- PtCo3 [I4/mmm, No. 139]: DFT (r2SCAN) R(450 nm) 62 %, R(550 nm) 62 %, R(633 nm) 65 %, R(650 nm) 66 %
- BiCuHf3 [C2/m, No. 12]: DFT (r2SCAN) R(450 nm) 47 %, R(550 nm) 49 %, R(633 nm) 53 %, R(650 nm) 53 %
- Hf4Ru3Pd [Pmmm]: DFT (r2SCAN) R(450 nm) 42 %, R(550 nm) 46 %, R(633 nm) 47 %, R(650 nm) 48 %
- Sr2MgAu3Sb4 [P-4m2]: r2SCAN+rVV10 R(450 nm) 45 %, R(550 nm) 44 %, R(633 nm) 43 %, R(650 nm) 42 %
- ZnW4V5 [P4/mmm, No. 123]: DFT (r2SCAN) R(450 nm) 53 %, R(550 nm) 54 %, R(633 nm) 59 %, R(650 nm) 60 %
- Tl5Ca3 [Cmcm, No. 63]: DFT (r2SCAN) R(450 nm) 67 %, R(550 nm) 73 %, R(633 nm) 74 %, R(650 nm) 75 %
- GaRuLa [P4/nmm, No. 129]: DFT (r2SCAN) R(450 nm) 49 %, R(550 nm) 55 %, R(633 nm) 53 %, R(650 nm) 52 %
- Ga3Cu2Pd [Pmc21, No. 26]: DFT (r2SCAN) R(450 nm) 63 %, R(550 nm) 61 %, R(633 nm) 63 %, R(650 nm) 63 %